DFT results

At the r2SCAN level, Pt_i diffusion in β-trisilicon tetranitride (path: the lowest for long-range travel along one line, charge 0) (remark: not checked against measurements) shows a migration barrier of 0.51 eV, a migration volume (positive if pressure raises the barrier) of -0.2 Å^3, a ∂E_m/∂ε_biax in the (001) plane, tensile strain positive of -25 meV/%, a minimum strain derivative of the migration barrier over orientations, uniaxial stress along [100] (tensile strain positive) of -96 meV/% and an upper limit over orientations of the slope of hopping barrier versus tensile strain, uniaxial loading along [100] of 60 meV/%.